Calculated properties

GaIn₂Sb₂P [Cm] by revPBE+D3(BJ) => average volume per atom 29.2 Å^3/atom
VTiSi₂ [Pmmm] by DFT (PBE) => average volume per atom 13.8 Å^3/atom